barium aluminum tantalate [P4/mmm]
functional: RPBE
calculated bandgap energy: 0.97 eV